First-principles data

Crystal	Symmetry	Case	Method	Remark	Result	experiment
Cu2NiWS5	P3	-	r²SCAN+rVV10	the magnetic order is undecided	magnitude of the spin polarization at the Fermi level 41 %	-
Mn2CoRu5	Pmm2	-	r2SCAN	-	ΔE_f 0.05 eV/atom	-
CaMg₄Te₅	C2/m	-	r²SCAN+rVV10	-	theoretical energy gap 1.43 eV	-
Pd₂CoSi	Pnma	-	r2SCAN	-	largest atomic magnetic moment 1.74 Bohr magnetons; spontaneous magnetization 0.00 T; magnitude of the spin polarization at the Fermi level 0.00 %; energetic preference for ferromagnetism over the lowest-lying alternative ordering -18 meV per magnetic atom	-
ordered Zr₀.₅Ti₀.₅CrAs	Pmc2₁	(011) face	r2SCAN	-	surface energy per unit area 1.67 J/m^2	-
Zr3B2P8O24F10	P-1	-	r²SCAN+rVV10	-	modulus of rigidity 20 GPa; Young modulus 46 GPa	-
Cu₂O₃	Fdd2	-	r2SCAN	-	ρ 5.93 g cm⁻³; signed distance to the hull of all other phases (positive above) 73 meV atom⁻¹; cohesive energy E_c 3.81 eV/atom	-
LuCo	I4₁/amd	-	r2SCAN	-	ΔE_f -0.14 eV/atom	-
YCu₃O₆	C2/m	-	r2SCAN	-	ρ 4.85 g cm⁻³; signed distance to the hull of all other phases (positive above) 142 meV atom⁻¹; cohesive energy E_c 4.64 eV/atom	-
tetragonal GeAs	-	spin-paired calculation	r²SCAN+rVV10	-	ρ 6.09 g cm⁻³; cohesive energy E_c 3.50 eV/atom; DOS at the Fermi level 0.233 per eV per atom	GeAs (tetragonal high-pressure phase (distorted NaCl), quenched, I4mm): density = 6.1 g/cm³ (X-ray density)
LaMg₂MnGaP₄	Cm	-	r²SCAN+rVV10	-	total magnetic moment per atom 0.00 μB per atom	-
TiWN₂	P4₁	-	r2SCAN	-	K_0 355 GPa	-